DFT results

Crystal, Symmetry, Functional, Bulk modulus K [GPa]
PtAsP, "P2₁3, #198", r2SCAN+rVV10, 177
SrCdGa4O8, Imm2, r2SCAN, 102
AuNaGe, "Pnma, #62", r2SCAN, 60
Ga₂Ti₆O, "Fm3̄m, #225", r2SCAN, 146
Sc2SbO, Pmmn, r2SCAN, 104
TaTiSe, "P4/nmm, #129", PBEsol, 69
Ga₂Ge₄O₁₁, "P1̄, #2", r2SCAN+rVV10, 53
In₂SrAs₂, "P6₃/mmc, #194", r2SCAN, 50